Formula	Space group	Case	Theory	Remark	Result
beta-Si3N4	P63/m	C on Si's site next to Ti on Si's site, net spin 0 μB at charge -2 and 1 μB at charge -3, in a metastable form at charge -2	r2SCAN	it has rearranged away from the named sites	generalised configuration coordinate offset ΔQ between the -2 and -3 charge states 1.10 amu^½ Å; maximum atomic displacement between charge states -2 and -3 0.11 Å
Si(100)-(2×1)-H phase with all dimers doubly occupied as H–Si–Si–H	-	band of the symmetric C-H stretch of CH3 bonded to C (mixed with the antisymmetric C-H stretch of CH3 bonded to O; 2 modes per cell) at the reacting site after the step Si-H* + Hf(MeCp)2Me(OMe) → Si-Hf(MeCp)2(OMe)* + CH4, 1.2 nm² surface cell	PBEsol	the product may have lower forms	intensity-weighted mean harmonic frequency 2946 1/cm
splitting of the Si–Si linkage of SiH₃-SiH₃ (a cluster representing silicon) by HF dissolved in water	-	etchant 1 mol dm⁻³, 1 additional explicit solvent water, direct route with no adduct	LC-ωPBE-D3(BJ)/SMD//B3LYP-D4	this method missed its lab check; the change with temperature is unreliable; a structure keeps a stray imaginary mode	log10 of the pseudo-first-order Eyring rate constant per bond in s⁻¹ at 80 °C and 1 mol/L etchant -11.3
a shorted capacitor of wurtzite Al0.67Sc0.33N (0001) between Ti-ended TiN(111) electrodes	-	8 cation planes thick, ordered alloy with zigzag chains of the rarer cation, rock-salt TiN strained to fit the film, abrupt single-domain model, with W in place of the metal of the electrode's first plane at its top interface, polarized away from the top interface, at the interface that the polarization points toward	r2SCAN+rVV10	not checked against measurements; the electrode is strained by up to 5.6%; an electrode reconstructed	interlayer spacing between the last cation layer of the film and the first electrode layer 2.58 Å; buckling of the interfacial electrode plane 0.27 Å; total Bader charge in the interface-side half of the electrode slab 0.31 e/nm²; mean N Bader charge (outermost N sites of the film) -2.23 e; signed distance from the film's outermost cation plane to its outermost nitrogen atom (outward positive) -0.50 Å